{"compound": "Y3PdNiCuAl3", "space_group": "P3", "method": "HSE06 hybrid DFT", "density of states N(E) averaged over approximately E_F ± 0.4 eV [states/eV per atom]": 0.541}
{"compound": "Mg14CuAl", "space_group": "P-6m2", "system": "neutral Mg vacancy (next to 2 Al and 10 Mg), 48-atom cell", "method": "PBEsol+D3(BJ)", "density of states N(E) averaged over approximately E_F ± 0.4 eV [states/eV per atom]": 0.371}
{"compound": "Co-Ni-Cu compound CoNi2Cu5", "space_group": "Pm", "system": "neutral oxygen interstitial, 32-atom supercell", "method": "r2SCAN meta-GGA", "density of states N(E) averaged over approximately E_F ± 0.4 eV [states/eV per atom]": 0.638, "electron spin polarization in an energy window around E_F [%]": -50.31, "M_tot per cell [μB]": 11.66, "max. atomic spin moment m_s [μB]": 2.015}
{"compound": "Y-Ru-Zn compound YRuZn2", "space_group": "I4/mmm", "system": "substitutional aluminum on the zinc site, 1 out of 16", "method": "HSE06 hybrid DFT", "density of states N(E) averaged over approximately E_F ± 0.4 eV [states/eV per atom]": 0.285}